DFT results

InGaZnO4 quenched into the amorphous state at 270 K ps⁻¹, Zn atom (bonded to 3 O; 3.20 Å from the defect) at interstitial H (charge -1; as H on metal; nearest metals In at 1.8 Å, Zn at 2.0 Å, Zn at 2.5 Å, Ga at 3.2 Å and Zn at 3.2 Å); LAK on r²SCAN geometries (remark: such values missed their lab check; a learned potential made the glass; usually not the lowest form at this charge; includes a lasting rearrangement of the glass); quadrupole coupling C_Q of ⁶⁷Zn 47.4 MHz